Computed values

CH2CH2I adsorbate on Pt(111) by rev-vdW-DF2 -> shortest adsorbate-to-substrate C–Pt bond distance 2.09 angstrom, shortest adsorbate-to-substrate I–Pt bond distance 2.69 angstrom, d_max(C-H) within the adsorbate 1.11 angstrom, length of the C–C bond in the adsorbed state 1.49 angstrom, r(C–I) within the adsorbate 2.29 angstrom